When Li2ThGeSeS3 (Pm) is calculated with PET-MAD-S 1.6 (machine-learned potential), the volume is 21.6 Å³ per atom.
We ran hybrid DFT (HSE06) on Ti2Te (I4/mmm) and found that its volume is 17.9 Å³ per atom.
When RhPd (I41/amd) is calculated with HISS, the volume is 14.0 Å³ per atom.
When Cu2AuZn3 (P4/mmm) is calculated with optB88-vdW, the volume is 13.6 Å³ per atom.
We ran DFT (PBEsol) on CsRb2InBr4 (P2/m) (+1.2% uniaxial strain along [010]) and found that its volume is 40.3 Å³ per atom.
When Pd6In3Mg2Ga (Cmmm) is calculated with SOGGA11, the volume is 17.2 Å³ per atom.
When MgBeSn2P2As2 (P1) is calculated with DFT (r2SCAN), the volume is 23.5 Å³ per atom.
When Sc2GaN3 (I4/mmm) (+1% biaxial strain in the (001) plane) is calculated with DFT (PBEsol), the volume is 10.8 Å³ per atom.
When Sn2Ge2SeTe3 (R3m) is calculated with r2SCAN+rVV10, the volume is 28.4 Å³ per atom.
We ran DFT (r2SCAN) on AlB2N3 (P63mc) (at 8 GPa) and found that its volume is 7.2 Å³ per atom.
When BaSi6N8O (Imm2) (at 6 GPa) is calculated with DFT (PBEsol), the volume is 11.6 Å³ per atom.
We ran SevenNet-0 (machine-learned potential) on SrMgAl3 (I-4m2) and found that its volume is 23.8 Å³ per atom.